When a single Ru adatom on Ta(110) with Ru in a quarter of its top layer is calculated with transition-state theory on PBEsol with r2SCAN+rVV10's prefactor (remark: not checked against measurements; the added element's arrangement is assumed; the prefactor is assumed, and may be tenfold off), the single-path rate of place exchange between adatom and surface atom at 25 °C is 0.43 s⁻¹, the single-path rate of place exchange between adatom and surface atom at 100 °C is 150 s⁻¹, the single-path rate of place exchange between adatom and surface atom at 250 °C is 110000 s⁻¹ and the single-path rate of place exchange between adatom and surface atom at 400 °C is 4.5e+06 s⁻¹.